Calculated properties

| crystal | method | remark | reaction enthalpy at 298 K [eV] |
|---|---|---|---|
| the reaction 2 Ni(PF3)4(g) + 3 Al(CH3)3(g) → Ni2Al3(s) + 8 PF3(g) + 9/2 C2H6(g) | CCSD(T) with measured sublimation enthalpies and rev-vdW-DF2's formation energy of the solid | - | -1.62 |
| reaction Ni(EtCp)2(g) + 28 O3(g) → Ni(s) + 14 CO2(g) + 9 H2(g) + 28 O2(g) | ωB97M(2) with measured sublimation enthalpies | the same calculation in ωB97M-V missed its lab check | -109.34 |